Simulation summary

| Crystal | Space group | Case | Method | Remark | Formation energy relative to that of N's most stable site (extreme Ni-rich limit, where a native defect costs no energy) [eV] |
|---|---|---|---|---|---|
| NiAl | Pm-3m | off-center substitutional N at the Ni site | RPBE | not checked against measurements | 0.04 |